Calculated properties

clean (1̄11)-oriented monoclinic HfO₂ surface, W atom (in F5W; bonded to 5 F, and to 2 O of the surface) of the adsorbed product of the step WF6 → WF5* + F*, θ = 0.76 nm⁻² | r2SCAN on r2SCAN+rVV10 geometries (remark: the product may have lower forms; less sure, as electrons probably drifted into a level that the hole pulls down) | Bader atomic charge q(W) in the core-hole final state, hole charge counted: 3.06 e | screening electrons gained by the adsorbate with the core hole (Bader count, which overstates charge transfer): 0.69
(110) surface of tungsten with a 2×1 superstructure of oxygen in threefold hollows at half-monolayer coverage, surface W atom (bonded to O and 10 W, and to Si of the adsorbate; 1.1 Å below the adsorbate-free surface's top heavy atom) beside the adsorbed product of the step SiH3(NiPr2) → SiH3* + NiPr2*, θ = 0.88 nm⁻² | r2SCAN on r2SCAN+rVV10 geometries (remark: the product may have lower forms) | atoms-in-molecules (AIM) charge on W in the ground state: 0.36 e | Bader atomic charge q(W) in the core-hole final state, hole charge counted: -0.24 e